formula  symmetry  method  result
NaMoSiO5  No. 15  r2SCAN+U  c-axis electron effective mass 0.73 m_e; electron effective mass me* along the b direction 2.7 m_e; me* (⊥ bc) 4.4 m_e
NaSr2PuO6  P21/c  r²SCAN  electron effective mass me* along the b direction 16 m_e; electron effective mass at 8° from the normal to the ab plane 19 m_e; electron mass 8° off the a-axis 25 m_e
Ca2Ga2GeO7  No. 4  r²SCAN  electron effective mass me* at 5° from c 0.40 m_e; electron effective mass me* along the b direction 0.41 m_e; electron effective mass at 5° from the normal to the bc plane 0.43 m_e
C10H18N4O4S3  No. 2  r2SCAN+rVV10  electron mass 2° off the a-axis 1.7 m_e; electron effective mass me* along the b direction 5.7 m_e; effective electron mass along c* 40 m_e
Cs6Ni5F16  No. 64  r2SCAN+U  me* along a 45 m_e
OsBr6Cl2  No. 14  r2SCAN+rVV10  electron effective mass along an axis tilted 22 degrees from [101] 0.87 m_e; electron effective mass me* along the b direction 5.8 m_e; me* along [10−1] 19 m_e
LiLa2US6  No. 14  r²SCAN  electron effective mass along an axis tilted 11 degrees from [10−1] 4.4 m_e; electron effective mass along an axis tilted 23 degrees from [101] 13 m_e; electron effective mass me* along the b direction 16 m_e
Cs4Mo5O15(P2O7)  No. 20  r²SCAN  c-axis electron effective mass 8.6 m_e; me* along a 15 m_e; electron effective mass me* along the b direction 24 m_e
KNdS2  No. 166  r2SCAN+rVV10  conduction-band effective mass parallel to the ab plane 0.50 m_e; c-axis electron effective mass 0.72 m_e
Zr(SeO3)2 (zirconium selenite)  No. 164  r2SCAN+rVV10  conduction-band effective mass parallel to the ab plane 1.0 m_e; c-axis electron effective mass 1.4 m_e
In2USnBr8  No. 2  r2SCAN+U  electron effective mass at 9° from the b axis 27 m_e
Cu3P4S3Br3  No. 62  r²SCAN  electron effective mass me* along the b direction 2.2 m_e; me* along a 2.7 m_e; c-axis electron effective mass 8.5 m_e
Li2V(AsO4)(CO3)  P21/m  r²SCAN  electron effective mass me* along the b direction 2.7 m_e
C32H28Br2N8O2  No. 2  r2SCAN+rVV10  electron effective mass along an axis tilted 4 degrees from [101] 2.8 m_e; electron effective mass along an axis tilted 24 degrees from [10−1] 4.5 m_e
PF5 (phosphorus(V) fluoride)  No. 87  r2SCAN+rVV10  conduction-band effective mass parallel to the ab plane 1.1 m_e; c-axis electron effective mass 0.66 m_e
Rb4US5  No. 87  r2SCAN+rVV10  c-axis electron effective mass 38 m_e
IrTe8I5  P-1  r2SCAN+rVV10  electron mass 23° off the a-axis 0.19 m_e; electron effective mass along an axis tilted 6 degrees from [1−11] 1.0 m_e; electron effective mass along an axis tilted 17 degrees from [011] 3.0 m_e
P-copper tungsten sulfide  -  r2SCAN+rVV10  conduction-band effective mass parallel to the ab plane 1.3 m_e; c-axis electron effective mass 0.78 m_e
Cs3Ac2NpS6  No. 12  r2SCAN+rVV10  electron effective mass me* along the b direction 0.50 m_e; electron mass 6° off the a-axis 0.51 m_e; electron effective mass at 6° from the normal to the ab plane 0.61 m_e
Na3Ce3PaS8  No. 166  r2SCAN+rVV10  conduction-band effective mass parallel to the ab plane 8.1 m_e; c-axis electron effective mass 3.0 m_e
Sr(H2S)(SH)2  Pmc21  r2SCAN+rVV10  electron effective mass me* along the b direction 0.58 m_e; me* along a 1.1 m_e; c-axis electron effective mass 1.8 m_e
AlBr2Cl  Amm2  r2SCAN+rVV10  me* along a 0.55 m_e; c-axis electron effective mass 0.68 m_e; electron effective mass me* along the b direction 0.75 m_e
C9H6N6  No. 2  r2SCAN+rVV10  electron effective mass at 9° from the normal to the bc plane 2.7 m_e; electron effective mass along an axis tilted 12 degrees from [011] 4.6 m_e; electron effective mass along an axis tilted 4 degrees from [01−1] 17 m_e
Cs3VBr6  No. 167  r2SCAN+U+rVV10  c-axis electron effective mass 15 m_e
Na2MgUSe4  No. 10  r2SCAN+rVV10  me* along a 2.3 m_e; electron effective mass me* along the b direction 2.3 m_e
Ba3Be2O5  No. 14  r²SCAN  electron mass 19° off the a-axis 0.38 m_e; electron effective mass at 19° from the normal to the ab plane 0.72 m_e; electron effective mass me* along the b direction 0.93 m_e
NdZnPO  No. 166  r²SCAN  conduction-band effective mass parallel to the ab plane 0.66 m_e; c-axis electron effective mass 1.7 m_e
VS2Cl2  C2/m  r2SCAN+rVV10  electron effective mass at 12° from the normal to the bc plane 3.5 m_e; electron effective mass me* at 12° from c 4.7 m_e; electron effective mass me* along the b direction 6.4 m_e
LuSe2Br2  No. 2  r2SCAN+rVV10  electron effective mass me* at 11° from c 3.0 m_e; electron mass 6° off the a-axis 4.0 m_e; conduction-band effective mass 12° off the ac-plane normal 20 m_e
Na4Sc3NpS8  R-3m  r²SCAN  conduction-band effective mass parallel to the ab plane 0.62 m_e; c-axis electron effective mass 1.4 m_e
SrPtWO6  No. 149  r²SCAN  conduction-band effective mass parallel to the ab plane 2.6 m_e; c-axis electron effective mass 18 m_e
Li2Ga2Se3S  No. 5  r²SCAN  electron effective mass along an axis tilted 6 degrees from [10−1] 0.31 m_e; electron effective mass me* along the b direction 0.33 m_e; electron effective mass at 25° from the normal to the ab plane 0.34 m_e